Relaxed structures from a DFT study of Re on Ga's site in Ga3AlAs4 (P-43m)

They can include metastable forms and reference structures, such as a clean host or a free molecule. Learned potentials proposed many of the starting structures, and made any amorphous part.

A periodic cell (Al6As24Ga17Re, charge -1, net moment 1 μB), relaxed in HSE06:
48
Lattice="-5.6712 -5.6712 5.6712 -5.6712 5.6712 5.6712 -5.6712 0 -11.3425" pbc="T T T"
As -7.085 -1.395 -9.918
Ga -8.512 0.017 -8.481
As -9.926 -1.417 -7.081
As -7.131 1.461 -7.047
Al -11.333 -5.647 -5.668
Ga -8.462 -2.837 -5.71
Al -5.679 0.023 -5.671
Al -11.345 -0.022 -5.644
Ga -8.549 2.834 -5.633
As -9.884 -4.204 -4.29
As -7.081 -1.409 -4.261
As -12.695 -1.485 -4.202
As -9.941 1.404 -4.226
Re -11.343 -2.943 -2.833
Ga -5.675 -2.836 -2.841
Ga -8.523 -0.032 -2.816
Ga -2.833 0 -2.836
Ga -11.34 2.838 -2.835
As -9.986 -1.485 -1.471
As -15.599 -1.407 -1.409
As -4.259 -1.414 -1.413
As -12.739 1.405 -1.443
As -7.092 1.424 -1.429
As -9.925 4.277 -1.422
Ga -8.514 -2.819 -0.018
Al -11.334 -0.022 -0.027
Al -5.68 0.012 -0.001
Ga -8.508 2.847 -0.01
As -9.911 -4.25 1.417
As -12.756 -1.414 1.411
As -7.092 -1.412 1.416
As -9.927 1.416 1.405
As -4.257 1.416 1.411
As -7.077 4.256 1.415
Ga -11.336 -2.831 2.827
Ga -5.673 -2.832 2.842
Ga -14.17 0.02 2.811
Ga -8.504 0.013 2.835
Ga -5.662 2.836 2.842
As -7.098 -4.25 4.254
As -9.919 -1.411 4.255
As -12.75 1.415 4.262
As -7.08 1.415 4.266
Ga -8.495 -2.817 5.686
Al -11.331 0.012 5.673
Ga -8.5 2.847 5.679
As -9.916 1.424 7.098
Ga -8.484 -0.031 8.485

A periodic cell (Al6As24Ga17Re, charge +2, net moment 2 μB), relaxed in DD-RSH-CAM:
48
Lattice="-5.6712 -5.6712 5.6712 -5.6712 5.6712 5.6712 -5.6712 0 -11.3425" pbc="T T T"
As -7.059 1.449 -7.121
Ga -8.484 -2.776 -5.698
Al -11.301 0.017 -5.685
Al -5.609 0.005 -5.668
Ga -8.525 2.895 -5.646
As -7.064 -1.399 -4.274
As -9.917 1.422 -4.264
As -9.962 -4.21 -4.21
As -12.727 -1.445 -4.224
Ga -8.47 0.025 -2.886
Re -11.346 -2.822 -2.825
Ga -14.208 0.024 -2.785
Ga -2.833 -0.017 -2.837
Ga -11.339 2.843 -2.837
Ga -5.669 2.833 -2.815
As -9.953 -1.442 -1.444
As -4.249 -1.423 -1.415
As -12.763 1.426 -1.407
As -7.089 1.401 -1.409
As -9.923 4.241 -1.41
Ga -8.474 -2.89 0.019
Al -11.381 0.018 0.014
Al -5.668 -0.015 -0.012
Al -0.058 0.008 -0.001
Ga -8.499 2.821 0.006
As -9.923 -4.247 1.432
As -12.753 -1.402 1.432
As -7.09 -1.413 1.399
As -9.915 1.39 1.405
As -4.282 1.417 1.416
As -7.086 4.246 1.415
Ga -5.667 -2.84 2.813
Ga -8.503 -0.02 2.835
Ga -2.851 -0.016 2.775
Ga -11.315 2.835 2.818
Ga -5.689 2.834 2.85
Ga -14.159 -0.011 2.898
As -7.085 -4.247 4.238
As -4.258 -1.405 4.244
As -9.92 -1.41 4.269
As -12.722 1.419 4.252
As -7.09 1.392 4.265
As -4.277 4.274 4.276
Ga -8.535 -2.889 5.647
Al -11.342 -0.015 5.683
Ga -8.51 2.82 5.663
As -9.919 1.4 7.08
As -7.086 4.241 7.081

A periodic cell (Al6As24Ga17Re, charge +1, net moment 1 μB), relaxed in DD-RSH-CAM with forces of up to 0.12 eV/Å left:
48
Lattice="-5.6712 -5.6712 5.6712 -5.6712 5.6712 5.6712 -5.6712 0 -11.3425" pbc="T T T"
As -7.057 1.442 -7.123
Ga -8.493 -2.803 -5.69
Al -11.307 0.001 -5.676
Al -5.623 0.004 -5.678
Ga -8.506 2.869 -5.66
As -7.067 -1.401 -4.277
As -9.912 1.418 -4.267
As -9.951 -4.217 -4.215
As -12.719 -1.452 -4.216
Ga -8.483 0.009 -2.865
Re -11.342 -2.837 -2.83
Ga -14.182 0.006 -2.814
Ga -2.825 -0.016 -2.841
Ga -11.333 2.837 -2.839
As -9.949 -1.45 -1.463
As -15.605 -1.399 -1.4
As -4.246 -1.426 -1.42
As -12.756 1.421 -1.412
As -7.078 1.406 -1.423
As -9.915 4.243 -1.414
Ga -8.486 -2.874 -0.006
Al -11.364 0 -0.004
Al -5.665 -0.011 -0.015
Al -0.032 0.007 0.003
Ga -8.493 2.82 -0.001
As -9.913 -4.256 1.419
As -12.745 -1.41 1.425
As -7.089 -1.418 1.393
As -9.917 1.391 1.4
As -4.263 1.405 1.412
As -7.074 4.244 1.411
Ga -11.325 -2.839 2.843
Ga -5.669 -2.84 2.815
Ga -8.498 -0.016 2.83
Ga -2.829 -0.01 2.807
Ga -11.324 2.831 2.816
Ga -5.668 2.83 2.845
Ga -14.17 -0.005 2.857
As -7.079 -4.256 4.242
As -4.255 -1.412 4.243
As -12.728 1.406 4.247
As -9.908 -1.417 4.266
As -7.079 1.392 4.26
Ga -8.508 -2.872 5.662
Al -11.331 -0.01 5.677
Ga -8.502 2.819 5.663
As -9.915 1.403 7.086
As -7.081 4.243 7.079

A periodic cell (Al6As24Ga17Re), relaxed in DD-RSH-CAM with forces of up to 0.14 eV/Å left:
48
Lattice="-5.6712 -5.6712 5.6712 -5.6712 5.6712 5.6712 -5.6712 0 -11.3425" pbc="T T T"
Ga -8.498 0.002 -8.506
As -7.055 1.452 -7.117
Al -11.351 -5.66 -5.66
Ga -8.508 -2.824 -5.671
Al -11.333 -0.001 -5.659
Al -5.661 0.009 -5.68
Ga -8.504 2.845 -5.67
As -7.077 -1.406 -4.264
As -9.921 1.421 -4.258
As -9.959 -4.216 -4.219
As -12.717 -1.452 -4.216
Re -11.343 -2.837 -2.835
Ga -14.173 -0.003 -2.827
Ga -8.508 -0.005 -2.845
Ga -2.833 -0.002 -2.837
Ga -11.341 2.837 -2.833
As -9.969 -1.454 -1.453
As -15.604 -1.404 -1.404
As -4.254 -1.417 -1.41
As -12.762 1.422 -1.409
As -7.085 1.408 -1.424
As -9.924 4.256 -1.412
Ga -8.508 -2.841 -0.012
Al -11.348 0.001 -0.01
Al -5.672 -0.001 -0.002
Ga -8.504 2.827 -0.005
As -9.921 -4.256 1.413
As -12.752 -1.405 1.415
As -7.091 -1.418 1.408
As -9.928 1.407 1.411
As -4.258 1.409 1.413
As -7.082 4.252 1.411
Ga -11.336 -2.835 2.832
Ga -5.671 -2.836 2.836
Ga -14.182 0.005 2.836
Ga -8.504 -0.005 2.834
Ga -11.34 2.835 2.834
Ga -5.666 2.836 2.838
As -7.088 -4.256 4.257
As -9.918 -1.417 4.261
As -4.259 -1.406 4.258
As -12.748 1.409 4.259
As -7.077 1.405 4.26
Ga -8.5 -2.84 5.679
Al -11.337 -0.002 5.673
Ga -8.503 2.826 5.672
As -9.923 1.409 7.091
As -7.085 4.254 7.085

A periodic cell (Al6As24Ga17Re, charge -2, net moment 2 μB), relaxed in DD-RSH-CAM:
48
Lattice="-5.6712 -5.6712 5.6712 -5.6712 5.6712 5.6712 -5.6712 0 -11.3425" pbc="T T T"
As -7.078 -1.383 -9.909
Ga -8.487 0.044 -8.45
As -9.902 -1.419 -7.067
As -7.073 1.49 -7.072
As -9.935 4.26 -7.07
Ga -8.469 -2.879 -5.684
Al -5.696 0.03 -5.684
Ga -8.539 2.794 -5.656
Al -11.311 -5.629 -5.644
Al -11.357 -0.046 -5.645
As -12.742 -1.503 -4.266
As -7.071 -1.422 -4.264
As -4.244 1.409 -4.261
As -9.939 -4.159 -4.246
As -9.946 1.375 -4.228
Re -11.362 -2.848 -2.839
Ga -5.674 -2.839 -2.831
Ga -8.531 -0.069 -2.801
Ga -2.834 -0.002 -2.835
Ga -11.339 2.822 -2.835
As -9.947 -1.529 -1.43
As -4.262 -1.408 -1.398
As -12.731 1.375 -1.442
As -7.09 1.42 -1.437
As -9.931 4.287 -1.429
Ga -8.486 -2.811 0.016
Al -11.317 -0.057 -0.037
Al -5.681 0.023 0.01
Ga -8.515 2.849 -0.024
As -12.778 -1.416 1.397
As -9.94 1.416 1.393
As -4.248 1.415 1.41
As -7.077 4.263 1.399
As -7.065 -1.398 1.45
Ga -11.351 -2.826 2.801
Ga -14.195 0.047 2.783
Ga -8.504 0.033 2.836
Ga -5.66 2.843 2.833
Ga -5.659 -2.825 2.866
As -9.947 -1.399 4.222
As -7.091 -4.262 4.26
As -12.757 1.412 4.266
As -7.066 1.423 4.272
Ga -8.523 -2.813 5.648
Al -11.329 0.02 5.665
Ga -8.49 2.853 5.692
As -9.919 1.424 7.104
Ga -8.479 -0.059 8.47

A periodic cell (Al6As24Ga17Re, charge +4), relaxed in DD-RSH-CAM with forces of up to 0.12 eV/Å left:
48
Lattice="-5.6712 -5.6712 5.6712 -5.6712 5.6712 5.6712 -5.6712 0 -11.3425" pbc="T T T"
As -6.992 1.506 -7.159
Ga -8.438 -2.742 -5.738
Al -11.294 0.022 -5.696
Al -5.573 -0.027 -5.635
Ga -8.563 2.928 -5.614
As -7.054 -1.408 -4.263
As -9.913 1.399 -4.26
As -12.748 4.232 -4.256
As -10.024 -4.156 -4.174
As -12.713 -1.463 -4.183
Ga -8.435 0.036 -2.891
Re -11.341 -2.804 -2.828
Ga -2.828 -0.027 -2.835
Ga -11.332 2.83 -2.843
Ga -5.671 2.826 -2.801
As -9.975 -1.453 -1.469
As -4.247 -1.416 -1.418
As -12.762 1.411 -1.417
As -7.078 1.402 -1.392
As -9.928 4.232 -1.418
Ga -8.44 -2.894 0.042
Al -11.391 0.027 0.028
Al -5.656 -0.017 -0.008
Al -0.093 -0.02 -0.038
Ga -8.491 2.818 0.014
As -9.923 -4.225 1.431
As -12.743 -1.411 1.433
As -7.077 -1.397 1.403
As -9.897 1.385 1.4
As -4.277 1.432 1.44
As -7.088 4.252 1.415
Ga -2.877 -0.057 2.749
Ga -5.664 -2.84 2.796
Ga -8.507 -0.032 2.838
Ga -11.285 2.824 2.812
Ga -14.124 -0.05 2.928
Ga -5.721 2.818 2.855
As -7.084 -4.219 4.236
As -4.27 -1.414 4.247
As -12.723 1.44 4.235
As -9.936 -1.4 4.267
As -7.112 1.384 4.274
As -4.295 4.264 4.266
Ga -8.576 -2.899 5.619
Al -11.358 -0.015 5.675
Ga -8.523 2.819 5.655
As -9.933 1.402 7.063
Ga -8.58 0.041 8.567

A periodic cell (Al6As24Ga17Re, charge -4), relaxed in DD-RSH-CAM with forces of up to 0.15 eV/Å left:
48
Lattice="-5.6712 -5.6712 5.6712 -5.6712 5.6712 5.6712 -5.6712 0 -11.3425" pbc="T T T"
As -7.078 -1.369 -9.893
Ga -8.504 0.062 -8.435
As -9.896 -1.438 -7.054
As -7.098 1.498 -7.051
As -9.924 4.249 -7.049
Ga -8.445 -2.928 -5.708
Al -5.695 0.044 -5.684
Al -11.317 -5.616 -5.644
Al -11.366 -0.08 -5.63
Ga -8.562 2.749 -5.634
As -9.926 -4.145 -4.272
As -7.085 -1.434 -4.288
As -12.684 -1.58 -4.232
As -9.958 1.326 -4.202
Re -11.359 -2.947 -2.83
Ga -5.688 -2.834 -2.845
Ga -8.534 -0.113 -2.764
Ga -2.84 -0.002 -2.838
Ga -11.338 2.794 -2.839
As -9.994 -1.594 -1.456
As -12.712 1.329 -1.47
As -7.09 -4.252 -1.405
As -4.286 -1.387 -1.401
As -7.095 1.456 -1.438
As -9.935 4.302 -1.447
Ga -8.491 -2.789 0.011
Al -11.302 -0.084 -0.049
Al -5.692 0.049 0.01
Ga -8.514 2.895 -0.024
As -9.918 -4.251 1.414
As -12.783 -1.43 1.378
As -9.935 1.432 1.377
As -4.245 1.423 1.405
As -7.059 4.284 1.406
As -7.065 -1.353 1.465
Ga -11.345 -2.796 2.804
Ga -14.183 0.067 2.763
Ga -8.501 0.08 2.843
Ga -5.646 2.846 2.845
Ga -5.666 -2.804 2.864
As -9.947 -1.356 4.217
As -7.093 -4.259 4.252
As -7.061 1.441 4.297
Ga -8.51 -2.796 5.654
Al -11.324 0.045 5.664
Ga -8.492 2.897 5.69
As -9.914 1.453 7.102
Ga -8.47 -0.101 8.434

A periodic cell (Al6As24Ga17Re, charge -3, net moment 3 μB), relaxed in DD-RSH-CAM:
48
Lattice="-5.6712 -5.6712 5.6712 -5.6712 5.6712 5.6712 -5.6712 0 -11.3425" pbc="T T T"
As -7.08 -1.394 -9.91
Ga -8.498 -0.001 -8.425
As -7.048 1.44 -7.113
As -9.943 -1.441 -7.042
Al -5.716 0.004 -5.686
Ga -8.495 2.773 -5.707
Ga -8.512 -2.897 -5.639
Al -11.371 -0.024 -5.631
As -4.244 1.402 -4.282
As -9.956 -4.231 -4.229
As -12.708 -1.46 -4.216
As -7.094 -1.426 -4.243
As -9.931 1.398 -4.246
Re -11.341 -2.859 -2.839
Ga -5.694 -2.835 -2.813
Ga -8.535 -0.031 -2.792
Ga -2.835 0.006 -2.836
Ga -11.34 2.812 -2.836
As -9.976 -1.464 -1.458
As -7.112 -4.268 -1.413
As -4.265 -1.401 -1.397
As -12.746 1.397 -1.425
As -7.066 1.444 -1.429
As -9.932 4.277 -1.43
Ga -8.528 -2.784 -0.03
Al -16.967 0.006 0.019
Al -11.305 -0.023 -0.039
Al -5.675 0.03 0.017
Ga -8.517 2.853 -0.018
As -12.737 -1.442 1.37
As -7.082 -1.396 1.437
As -9.944 1.438 1.419
As -4.223 1.401 1.412
As -7.074 4.268 1.401
Ga -11.321 -2.824 2.799
Ga -14.182 -0.002 2.756
Ga -8.505 0.041 2.838
Ga -5.642 2.836 2.813
Ga -5.69 -2.825 2.872
As -9.93 -1.396 4.238
As -4.246 4.246 4.246
As -7.095 -4.272 4.281
As -7.061 1.439 4.254
Ga -8.478 -2.784 5.698
Al -11.339 0.029 5.657
Ga -8.493 2.853 5.687
As -9.946 1.445 7.098
Ga -8.477 -0.028 8.462

A periodic cell (Al6As24Ga17Re, charge +3, net moment 1 μB), relaxed in DD-RSH-CAM with forces of up to 0.12 eV/Å left:
48
Lattice="-5.6712 -5.6712 5.6712 -5.6712 5.6712 5.6712 -5.6712 0 -11.3425" pbc="T T T"
As -6.997 1.449 -7.135
Ga -8.446 -2.771 -5.71
Al -11.294 0.018 -5.697
Al -5.582 -0.012 -5.664
Ga -8.545 2.905 -5.644
As -7.044 -1.409 -4.275
As -9.905 1.399 -4.267
As -12.753 4.236 -4.254
As -10.017 -4.21 -4.201
As -12.694 -1.451 -4.222
Ga -8.446 0.016 -2.893
Re -11.342 -2.815 -2.829
Ga -14.22 0.018 -2.782
Ga -2.827 -0.02 -2.842
Ga -11.327 2.835 -2.847
Ga -5.663 2.825 -2.812
As -9.974 -1.45 -1.452
As -4.244 -1.418 -1.416
As -12.753 1.41 -1.415
As -7.082 1.395 -1.408
As -9.911 4.236 -1.426
Ga -8.447 -2.9 0.025
Al -11.373 0.02 0.021
Al -5.659 -0.016 -0.012
Al -0.073 -0.005 -0.016
Ga -8.485 2.816 0.008
As -9.916 -4.237 1.426
As -12.737 -1.416 1.421
As -7.077 -1.41 1.397
As -9.905 1.389 1.4
As -4.284 1.42 1.425
As -7.078 4.251 1.409
Ga -5.658 -2.844 2.804
Ga -8.497 -0.021 2.83
Ga -2.869 -0.034 2.764
Ga -11.293 2.832 2.815
Ga -5.7 2.829 2.845
Ga -14.128 -0.027 2.897
As -7.08 -4.236 4.233
As -12.71 1.423 4.235
As -9.919 -1.404 4.264
As -4.259 -1.421 4.252
As -7.087 1.389 4.266
As -4.288 4.267 4.267
Ga -8.554 -2.901 5.628
Al -11.341 -0.016 5.674
Ga -8.514 2.816 5.654
As -9.915 1.394 7.073

A periodic cell (Al6As24Ga17Re, charge -2), relaxed in DD-RSH-CAM:
48
Lattice="-5.6712 -5.6712 5.6712 -5.6712 5.6712 5.6712 -5.6712 0 -11.3425" pbc="T T T"
As -7.064 -1.391 -9.931
As -7.25 1.316 -6.931
Ga -8.498 -2.878 -5.671
Al -11.305 -5.604 -5.644
Al -11.331 -0.018 -5.64
Al -5.662 -0.008 -5.649
Ga -8.541 2.897 -5.638
As -7.08 -1.423 -4.256
As -9.987 -4.114 -4.196
As -12.574 -1.52 -4.17
As -9.925 1.426 -4.242
Ga -14.1 -0.056 -2.901
Ga -8.53 -0.033 -2.813
Ga -2.839 0.01 -2.844
Ga -11.344 2.823 -2.826
Re -11.496 -3.048 -2.674
As -10.02 -1.527 -1.562
As -4.262 -1.417 -1.418
As -12.744 1.397 -1.435
As -7.077 1.436 -1.44
As -9.922 4.283 -1.433
Ga -8.534 -2.787 -0.069
Al -11.299 -0.045 -0.078
Al -5.665 0.033 -0.011
Ga -8.504 2.855 -0.023
As -9.91 -4.235 1.398
As -12.733 -1.38 1.409
As -7.082 -1.406 1.387
As -9.929 1.411 1.383
As -4.243 1.435 1.405
As -7.071 4.267 1.404
Ga -11.32 -2.814 2.829
Ga -5.679 -2.845 2.834
Ga -8.486 0.029 2.814
Ga -2.87 -0.024 2.828
Ga -14.203 0.058 2.773
Ga -11.357 2.82 2.828
Ga -5.652 2.851 2.842
As -7.104 -4.252 4.259
As -9.891 -1.393 4.257
As -4.271 -1.44 4.263
As -12.752 1.4 4.267
As -7.06 1.417 4.26
Ga -8.442 -2.771 5.715
Al -11.319 0.017 5.667
Ga -8.486 2.853 5.669
As -9.899 1.419 7.088
As -9.927 -1.366 9.924

A periodic cell (Al6As24Ga17Re, charge -1, net moment 3 μB), relaxed in DD-RSH-CAM:
48
Lattice="-5.6712 -5.6712 5.6712 -5.6712 5.6712 5.6712 -5.6712 0 -11.3425" pbc="T T T"
As -7.081 -1.383 -9.907
Ga -8.491 0.046 -8.462
As -9.905 -1.416 -7.078
As -7.104 1.501 -7.051
Al -11.333 -5.632 -5.651
Ga -8.447 -2.853 -5.712
Al -5.679 0.04 -5.69
Al -11.35 -0.052 -5.646
Ga -8.563 2.819 -5.63
As -9.913 -4.165 -4.29
As -7.065 -1.407 -4.273
As -4.247 1.41 -4.254
As -9.951 1.371 -4.222
Re -11.34 -2.83 -2.829
Ga -8.514 -0.056 -2.805
Ga -2.834 -0.009 -2.836
Ga -11.34 2.83 -2.836
As -9.895 -1.503 -1.374
As -4.255 -1.417 -1.402
As -12.729 1.373 -1.449
As -7.087 1.418 -1.434
As -9.93 4.29 -1.434
Ga -8.455 -2.839 0.047
Al -11.328 -0.047 -0.023
Al -5.674 0.015 0.001
Ga -8.516 2.846 -0.026
As -12.777 -1.413 1.406
As -7.055 -1.396 1.447
As -9.932 1.413 1.394
As -4.259 1.414 1.414
As -7.083 4.253 1.405
Ga -11.353 -2.828 2.81
Ga -14.193 0.049 2.79
Ga -8.505 0.021 2.836
Ga -11.338 2.837 2.83
Ga -5.67 2.836 2.843
Ga -5.657 -2.831 2.859
As -9.955 -1.396 4.226
As -7.091 -4.263 4.253
As -12.75 1.414 4.257
As -7.074 1.409 4.279
As -4.273 4.265 4.273
Ga -8.552 -2.839 5.622
Al -11.338 0.014 5.671
Ga -8.493 2.845 5.694
As -7.11 -1.512 7.049
As -9.921 1.416 7.103
Ga -8.491 -0.057 8.473

A periodic cell (Al6As24Ga17Re, charge -1, net moment 1 μB), relaxed in DD-RSH-CAM with forces of up to 0.10 eV/Å left:
48
Lattice="-5.6712 -5.6712 5.6712 -5.6712 5.6712 5.6712 -5.6712 0 -11.3425" pbc="T T T"
As -7.081 -1.39 -9.921
Ga -8.51 0.02 -8.481
As -9.93 -1.413 -7.08
As -7.128 1.463 -7.043
Al -11.33 -5.644 -5.668
Ga -8.461 -2.836 -5.713
Al -5.681 0.025 -5.671
Al -11.346 -0.024 -5.643
Ga -8.549 2.836 -5.63
As -9.888 -4.201 -4.294
As -7.079 -1.406 -4.264
As -12.687 -1.488 -4.201
As -9.944 1.401 -4.23
Ga -14.152 -0.034 -2.858
Re -11.344 -2.948 -2.833
Ga -5.675 -2.837 -2.842
Ga -8.526 -0.035 -2.816
Ga -2.833 -0.001 -2.836
Ga -11.34 2.839 -2.835
As -9.994 -1.488 -1.472
As -15.602 -1.404 -1.405
As -4.262 -1.412 -1.411
As -12.735 1.401 -1.44
As -7.091 1.419 -1.427
As -9.929 4.283 -1.42
Ga -8.516 -2.818 -0.019
Al -11.332 -0.024 -0.028
Al -5.68 0.012 -0.002
Ga -8.509 2.848 -0.011
As -9.914 -4.253 1.414
As -12.753 -1.41 1.41
As -7.089 -1.409 1.411
As -9.93 1.412 1.401
As -4.26 1.413 1.407
As -7.074 4.258 1.412
Ga -11.337 -2.832 2.828
Ga -5.672 -2.833 2.84
Ga -14.172 0.023 2.811
Ga -8.504 0.012 2.835
Ga -5.661 2.835 2.843
As -7.095 -4.252 4.256
As -9.921 -1.408 4.259
As -12.748 1.412 4.266
As -7.077 1.411 4.27
Ga -8.493 -2.816 5.687
Al -11.331 0.011 5.674
Ga -8.499 2.847 5.68
As -9.916 1.419 7.096

A periodic cell (Al6As24Ga17Re, charge -1, atomic moments summing to 0.7 μB), relaxed in r2SCAN with forces of up to 0.11 eV/Å left:
48
Lattice="-5.6712 -5.6712 5.6712 -5.6712 5.6712 5.6712 -5.6712 0 -11.3425" pbc="T T T"
As -7.094 -1.408 -9.913
As -9.939 -1.444 -7.064
As -7.164 1.413 -7.049
Al -11.349 -5.647 -5.651
Ga -8.472 -2.857 -5.676
Al -5.681 0.007 -5.675
Al -11.332 -0.016 -5.639
Ga -8.547 2.843 -5.646
As -7.077 -1.414 -4.254
As -9.927 -4.187 -4.243
As -12.675 -1.482 -4.194
As -9.93 1.415 -4.227
Ga -14.152 -0.024 -2.854
Re -11.376 -2.937 -2.792
Ga -8.496 -0.004 -2.821
Ga -2.846 0.005 -2.843
Ga -11.345 2.833 -2.832
As -9.962 -1.473 -1.509
As -15.602 -1.392 -1.4
As -4.253 -1.422 -1.417
As -12.743 1.411 -1.438
As -7.064 1.447 -1.43
As -9.925 4.272 -1.428
Ga -8.508 -2.822 -0.041
Al -11.324 -0.016 -0.044
Al -5.665 0.015 -0.004
Ga -8.507 2.848 -0.016
As -9.916 -4.239 1.4
As -12.745 -1.405 1.399
As -7.087 -1.418 1.405
As -9.918 1.412 1.402
As -4.26 1.422 1.429
As -7.089 4.26 1.414
Ga -11.32 -2.809 2.825
Ga -5.685 -2.848 2.849
Ga -14.175 0.015 2.8
Ga -8.488 0.015 2.831
Ga -11.344 2.831 2.829
Ga -5.666 2.853 2.847
Ga -2.869 -0.019 2.86
As -7.12 -4.261 4.258
As -9.895 -1.402 4.257
As -12.744 1.402 4.254
As -7.068 1.418 4.266
Ga -8.49 -2.816 5.704
Al -11.331 0.002 5.673
Ga -8.494 2.837 5.677
As -9.919 1.418 7.098
